DFT results

CuO [P42/mmc], +1.5% biaxial strain in the (001) plane by PET-OMAD-S (machine-learned potential) → total energy per atom referenced to zero strain 2.375 meV atom⁻¹, mean in-plane stress σ∥ (positive = tensile) 2.342 GPa